Simulation summary

When substitutional Pt on the Zn site in wurtzite ZnO (P6_3mc, hexagonal) (charge-state-specific ground-state geometry) is calculated with hybrid DFT (HSE06) (remark: the spin is unsure; not checked against measurements), the ΔE^f (q = 0, hydrostatic, ΔV/V0 = -1.5%) is 116 meV, the ΔE^f (q = 0, hydrostatic, ΔV/V0 = +1.5%) is -122 meV, the formation energy at -2% (001) biaxial strain relative to the unstrained crystal, q = 0 is 405 meV, the formation energy at +2% (001) biaxial strain relative to the unstrained crystal, q = 0 is -408 meV, the ΔE_form (-1% strain, uniaxial stress ∥ [100], q = 0, most stable orientation) is 30 meV and the ΔE_form (+1% strain, uniaxial stress ∥ [100], q = 0, most stable orientation) is -107 meV.
We ran ωB97M-V/SMD//B3LYP-D4 with 12 explicit outer waters on the loss of H⁺ from [Sn(C2H4NO2)(H2O)2]⁺ to give [Sn(C2H4NO2)(OH)(H2O)] in water (ligand, in any protonation state: glycinate) (remark: this method missed its lab check; the method's mean absolute error on like measurements is 1.6 log units) and found that its pK_a at 25 °C is 3.1 and its ΔrG⦵(25 °C) is 18.0 kJ/mol.
We ran DFT (PBEsol) on the band of the bend of OH bonded to two Hf (mixed with the antisymmetric Hf-O stretch of OH bonded to two Hf; the 5th highest in wavenumber of 6 such; 3 modes per cell) at the reacting site before the step O-H* + O-HfCl3* → (O)2HfCl2* + HCl (earlier: HfCl4 binds at O-H and loses Cl as HCl) on amorphous HfO2 surface carrying 6.7 × 10¹⁴ OH/cm² (supercell cross-section 1.2 nm²) (remark: such values missed their lab check in r2SCAN+rVV10; one small patch, and a learned potential made the glass) and found that its harmonic vibrational frequency (intensity-weighted average) is 608 cm⁻¹.
We ran HSE06 (relaxed in HSE06) on one F atom replacing one O atom in a-InGaZnO4 cooled at a rate of 3 K ps⁻¹ (O site, first coordination shell in the undefected structure: 3 In at 2.06, 2.09, 2.10 Å) (remark: a learned potential made the glass; not checked against measurements; one site in one model) and found that its Fermi level, counted upwards from the conduction band minimum, at which the ion takes two electrons and parts into a neutral O vacancy and a distant ion (charge +1) is 0.41 eV.
We ran B2GP-PLYP-D3(BJ)//ωB97X-D3(BJ) on the gas-phase dissociative ionization e⁻ + MoCl5(thf) → MoCl4(thf)⁺ + Cl + 2 e⁻ (thf: tetrahydrofuran) (remark: not checked against measurements) and found that its thermochemical threshold at 0 K is 9.78 eV.
We ran rev-vdW-DF2 on an overlayer of Si adatoms on the Al/Cu-terminated θ-phase CuAl2(101) surface (cell cross-section 1.41 nm^2) (remark: not checked against measurements) and found that its ΔEf per adsorbate at 0.7 nm^-2 vs. SiH4(g) and H2(g), mean is -0.05 eV and its ΔEf per adsorbate at 4.3 nm^-2 vs. SiH4(g) and H2(g), mean is -0.35 eV.
When the band of the O-H stretch of hydrogen-bonded OH bonded to Si (2 modes per cell) at the reacting site before the step Hf-O-H* + ZnEt2 → Hf-O-ZnEt* + C2H6 (earlier: HfCl4 binds at O-H and loses Cl as HCl, then H2O replaces the grafted group's Cl with OH, releasing HCl (three times)) on α-cristobalite SiO2(101) with 4.9 single silanols per nm² (1.6 nm² cell) is calculated with r2SCAN+rVV10 (remark: not checked against measurements), the IIR per cell (E ⊥ surface) is 440 km/mol.
We ran hybrid DFT (HSE06) on substitutional Sc on the Ga site in zincblende GaSb and found that its only stable charge state is 0.00 e.
When the reaction [Hf(C4H4O6)(H2O)6]²⁺ ⇌ [Hf(C4H3O6)(H2O)5]⁺ + H2O + H⁺ in aqueous solution (ligand, in any protonation state: L-tartrate) is calculated with ωB97M-V/SMD//B3LYP-D4 with 12 explicit outer waters (remark: this method missed its lab check; the method's mean absolute error on like measurements is 1.6 log units), the pK_a at 25 °C is -2.7 and the ΔrG⦵(25 °C) is -15.2 kJ/mol.
We ran BEEF-vdW on rescaled rev-vdW-DF2 geometries on H_Si in IrSi(011) (Si-terminated, top-plane site) (b < a < c, H at a side of the vacated site, vacancy formation included) (remark: the same calculation in rev-vdW-DF2 missed its lab check on pure metals; reference state: a whole plane shifted sideways, so it may depend on the slab's size) and found that its segregation energy ΔE_seg referenced to a like site 4.5 Å beneath the surface (negative values favour this site) is -1.14 eV.
When the dissociation of adsorbed SiH2I2 into adsorbed SiHI2 and H on the O-covered, Si-terminated Mo3Si(110) surface (17.0 O nm⁻²) (cell cross-section 1.35 nm^2) is calculated with harmonic transition-state theory on rev-vdW-DF2 (remark: this method missed its lab check on clean surfaces' barriers; the layer has a lower arrangement that the search missed; the barrier may be too high, as the path starts above the reactants' lowest state; the saddle has no imaginary mode on a rigid slab; the surface itself rearranges; counts from the reactant's rearranged layer; the top may be too high, as its layer is in a higher form than the reactant's; the search may have missed a lower arrangement of the layer; may include a further rebuilding of the surface; any barrier to entering the layer is left out; the saddle is mainly another motion than the bond's breaking), the base-10 logarithm of the reaction probability per incident gas molecule at 300 °C, if not blocked by the layer is -5.6.
We ran DFT (r2SCAN) on Pd migration by the interstitial mechanism in MoC (P-6m2) (remark: not checked against measurements) and found that its in-plane migration barrier, (001) plane is 1.71 eV, its Em (3D) is 3.00 eV, its highest saddle-point energy along the Pd diffusion path relative to bulk Pd is 11.26 eV, its energy cost of the true interstitial over the most stable form, where it replaces a host atom on its site is 0.98 eV and its interstitial migration energy Em along a path that never takes a substitutional site is 2.43 eV.